DFT results

Formula; Space group; System; Functional; Result
orthorhombic Y-Sc-Pt-Ga compound YScPt2Ga4; Amm2, orthorhombic; (001) surface plane, top layer Pt, then 2 Ga; r²SCAN; "averaged surface energy E_surf 1.37 J/m^2; mean tensile surface stress τ (in-plane average) 1.3 N/m"
orthorhombic La3BiO7 (lanthanum bismuth oxide); Cmcm, orthorhombic; (001) surface plane, top layer 2 O, then LaBi and, on the other side, top layer La2O3, then 2 O; r²SCAN; "averaged surface energy E_surf 1.06 J/m^2; energy of filled surface states above the top of the valence band 0.43 eV; mean tensile surface stress τ (in-plane average) 0.5 N/m"
trigonal Ti6Sn2O (titanium tin oxide); P-3m1, trigonal; (0001) surface plane, top layer O, then Sn and, on the other side, top layer Sn, then 3 Ti; r²SCAN; "averaged surface energy E_surf 1.45 J/m^2; mean tensile surface stress τ (in-plane average) 0.8 N/m"
Ba2Rh3IrGe4; P-4m2; (101) surface, ending in 2 Ge over 2 Rh and, on the other side, ending in 2 Ge over RhIr; r²SCAN; "averaged surface energy E_surf 1.30 J/m^2; mean tensile surface stress τ (in-plane average) 0.6 N/m"
trigonal Sr3Fe2RuO9 (strontium iron ruthenium oxide); P-3m1, trigonal; (10-10) surface plane, top layer half a layer of O, then SrFeO; r²SCAN; "averaged surface energy E_surf 1.00 J/m^2; mean tensile surface stress τ (in-plane average) 0.5 N/m"
cubic ordered W0.25Mo0.75; Fm-3m, cubic; (100) surface plane, top layer 2 Mo, then WMo and, on the other side, top layer WMo, then 2 Mo; r²SCAN; "averaged surface energy E_surf 3.74 J/m^2; mean tensile surface stress τ (in-plane average) 2.5 N/m"
cubic Tb-Cu-Ag compound TbCu4Ag; F-43m, cubic; (110) surface plane, top layer 2 Cu, then TbCu2Ag and, on the other side, top layer TbCu2Ag, then 2 Cu; r²SCAN; "averaged surface energy E_surf 1.63 J/m^2; mean tensile surface stress τ (in-plane average) 1.0 N/m"
InSb(P2O7)2; Pna21; (001) surface, ending in 2 O over O and, on the other side, ending in O over O and O; r²SCAN; "averaged surface energy E_surf 1.01 J/m^2; energy of filled surface states above the top of the valence band 2.18 eV; energy separation of unfilled surface states below the conduction-band bottom 1.12 eV; mean tensile surface stress τ (in-plane average) 1.5 N/m"
Hf2Ta2C3; C2/m; (100) surface, ending in Hf over Ta and, on the other side, ending in C over Hf; r²SCAN; "averaged surface energy E_surf 3.43 J/m^2; mean tensile surface stress τ (in-plane average) -0.2 N/m"
monoclinic titanium(IV) carbonate; P2_1/c, monoclinic; (001) surface plane, top layer half a layer of O, then C and, on the other side, top layer half a layer of O, then Ti; r²SCAN; "averaged surface energy E_surf 0.50 J/m^2; energy of filled surface states above the top of the valence band 0.66 eV; mean tensile surface stress τ (in-plane average) -0.2 N/m"
orthorhombic AgNiF3 (silver nickel fluoride); Cmcm, orthorhombic; (001) surface plane, top layer AgF, then F and, on the other side, top layer F, then Ni; r2SCAN+U; "averaged surface energy E_surf 0.69 J/m^2; mean tensile surface stress τ (in-plane average) 0.1 N/m"
tetragonal CrLaAsO; P4/nmm, tetragonal; (110) surface plane, top layer Cr (out of CrO), then LaAs and, on the other side, top layer O (out of CrO), then LaAs; r²SCAN; "averaged surface energy E_surf 1.82 J/m^2; mean tensile surface stress τ (in-plane average) -0.1 N/m"
oP10-iron tetraboride; -; (010) surface plane, top layer B, then B and B and, on the other side, top layer Fe, then B; r²SCAN; "averaged surface energy E_surf 3.42 J/m^2; mean tensile surface stress τ (in-plane average) 6.1 N/m"
cubic Li-Ag-Pb compound Li2AgPb; F-43m, cubic; (100) surface plane, top layer LiPb, then LiAg and, on the other side, top layer LiAg, then LiPb; r²SCAN; "averaged surface energy E_surf 0.79 J/m^2; mean tensile surface stress τ (in-plane average) 0.6 N/m"
orthorhombic CeNi4Si (cerium nickel silicide); Cmmm, orthorhombic; (110) surface plane, top layer CeNi, then Ni and, on the other side, top layer Ni, then NiSi; r²SCAN; "averaged surface energy E_surf 1.88 J/m^2; mean tensile surface stress τ (in-plane average) 2.1 N/m"
La6SiSe2S3; C2/m; (001) surface, ending in Se over La and, on the other side, ending in La over S; r2SCAN+rVV10; "averaged surface energy E_surf 1.24 J/m^2; mean tensile surface stress τ (in-plane average) 0.4 N/m"